DFT results

ordered Mg0.2Hg0.8S (space group P3m1, no. 156), P3m1 order with 10% unlike pairs by SOGGA11-X (remark: doubtful: it includes the strain energy of another functional's geometry) → energy relative to the P3m1 order with 20% unlike pairs -0.092 meV/atom
Y2H2BrI3 (space group P-3m1), P-3m1 order with 20% unlike pairs by HSE06+D3 → energy relative to the P3m1 order with 20% unlike pairs 0.075 meV/atom
ZrHf2SiC4 (space group P3m1, no. 156), P3m1 order with 30% unlike pairs by PBEsol → energy relative to the P3m1 order with 20% unlike pairs 0.819 meV/atom
WHfSi2C4 (space group P3m1, no. 156), P3m1 order with 40% unlike pairs by LAK (remark: doubtful: it includes the strain energy of another functional's geometry) → energy relative to the P3m1 order with 20% unlike pairs 76.39 meV/atom
TiHf2SiC4 (space group P3m1, no. 156), P3m1 order with 30% unlike pairs by vdW-DF-cx (remark: doubtful: it includes the strain energy of another functional's geometry) → energy relative to the P3m1 order with 20% unlike pairs -17.26 meV/atom
Ga4NP2As (space group P3m1, no. 156), P3m1 order with 30% unlike pairs by r2SCAN → energy relative to the P3m1 order with 20% unlike pairs -0.762 meV/atom
WTiSi2C4 (space group P3m1), P3m1 order with 10% unlike pairs by MS-B86bl (remark: doubtful: it includes the strain energy of another functional's geometry) → energy relative to the P3m1 order with 20% unlike pairs 3.300 meV/atom
Mo2NbSiC4 (space group P3m1, no. 156), P3m1 order with 40% unlike pairs by mBEEF (remark: doubtful: it includes the strain energy of another functional's geometry) → energy relative to the P3m1 order with 20% unlike pairs 21.71 meV/atom
MoW2SiC4 (space group P3m1, no. 156), P3m1 order with 30% unlike pairs by optB88-vdW (remark: doubtful: it includes the strain energy of another functional's geometry) → energy relative to the P3m1 order with 20% unlike pairs 2.373 meV/atom
CdMg2ZnS4 (space group P3m1), P3m1 order with 30% unlike pairs by revTPSS (remark: doubtful: it includes the strain energy of another functional's geometry) → energy relative to the P3m1 order with 20% unlike pairs -0.233 meV/atom